Simulation summary

r²SCAN predicts that an O atom (bonded to 1 In and 2 Ga; 3.46 Å from the defect) at an O vacancy (charge 0; the missing O was bonded to 1 Ga and 2 Zn; nearest metals Ga at 1.4 Å, Zn at 1.8 Å, Ga at 2.9 Å, Zn at 3.1 Å and Ga at 3.8 Å) in amorphous InGaZnO4 of low density (5.53 g/cm³) (remark: not checked against measurements; a learned potential made the glass; with the core hole its sign may differ) has an initial-state O 1s binding-energy shift (relative to its element's mean in the defect-free film) of 0.14 eV and an initial-state O 1s binding-energy shift (relative to the same atom without the defect) of -0.16 eV.